Bi$_2$FeO$_5$ [Pnnm] by r2SCAN+U+rVV10 -> average volume per atom 13.7 Å^3/atom
Zn$_2$Ru$_2$O$_5$ [P1] by r2SCAN (remark: the magnetic order is undecided) -> magnetization M 0.01 μB per atom
In$_{12}$P$_{10}$S$_3$ [Cc] by r2SCAN+rVV10 -> computed energy band gap 1.15 eV
AlSn$_2$Se$_5$F [P2$_1$/c] by r2SCAN+rVV10 -> magnetization M 0.00 μB per atom